DFT results

crystal & functional & result \\
\hline
SnS doped to 10^17.5 cm⁻³ with lithium and grown at 400 °C with the anion chemical potential a fraction 0.5 of the way from the anion-poor to the anion-rich limit & VASP (PBEsol) & log10 of the holes per cm³ 18.06; acceptor level 0.00139 eV; log10 of the compensating charge per cm³ 12.57; log10 of the solubility per cm³ 19.56; supersaturation -0.359 eV \\
Al-doped 3C-SiC (10^16.5 cm⁻³) grown at 1200 °C with an anion share of 0.9 & HSE06 defect energies in mass action & log10 of the holes per cm³ 16.49; supersaturation -0.892 eV \\
MoS2, doped with 10^16.8 cm⁻³ Nb, grown at 675 °C with anion share 0.1 & VASP (PBEsol) & log10 of the holes per cm³ 16.69; supersaturation -0.953 eV \\
1000 °C-grown ZnTe + 10% CdTe alloy (anion share 1, Li dopant at 10^19.3 atoms/cm³) & VASP (PBEsol with hybrid band edges) & log10 of the holes per cm³ 18.68; log10 of the compensating charge per cm³ 18.83; supersaturation -0.341 eV \\